Crystal, Space group, Case, Method, Ionization potential (IP) [eV]
Ca3Ti2O7, Cmc21, (100) surface, DFT-r2SCAN, 4.61
AlV₂O₆F·2H₂O(100), No. 12, -, r²SCAN+rVV10, 7.39
AgBi₂TaTe₂O₁₀(100), No. 2, -, DFT-r2SCAN, 5.19
Ge₅Si₃(310), No. 215, -, DFT-r2SCAN, 5.08
CdV7F16, Immm, (100) surface, r²SCAN+U, 4.24
Ba₂ThO₄(110), No. 55, -, DFT-r2SCAN, 3.04
BaSnS₃(011), No. 62, -, r²SCAN+rVV10, 5.63
Na₂TlVO₄(101), No. 121, -, DFT-r2SCAN, 5.47
CoGaAl2O6, P2/c, "(100) surface, no spin", DFT-r2SCAN, 6.49
Ge₂SiN₄(10-10), No. 148, -, DFT-r2SCAN, 5.42
Sr₂CaSc₂O₆(001), No. 139, -, DFT-r2SCAN, 4.18
CsAc3SbAsTe2, P2/m, (001) surface, r²SCAN+rVV10, 1.76